Calculated properties

According to RPBE, Zn diffusion along the [1-100] symmetric tilt boundary with a (11-22) boundary plane in hcp Ru (remark: the same calculation in r2SCAN missed its lab check) has an energy of substitutional Zn above the most favourable Zn configuration there of 0.00 eV and an energy of the Zn_Ru–V_Ru pair relative to the most stable Zn state there of 1.97 eV.